Simulation summary

Formula; Case; Theory; Remark; Si-O distance at the transition state (a bond that the reaction forms) [Å]; I-H distance at the transition state (a bond that the reaction forms) [Å]; Oxygen–hydrogen separation in the transition state for the bond that breaks [angstrom]; Silicon–iodine separation in the transition state for the bond that breaks [angstrom]
Si(100)-(2×1), with one I on each dimer atom; etch step (*Si)2(*SiI)SiI + H2O(g) → (*Si)2(*SiI)Si(OH) + HI(g) (H2O replacing I), 1.18 nm² cell; r2SCAN+rVV10; includes the strain of a crowded layer; 1.83; 2.19; 1.03; 3.14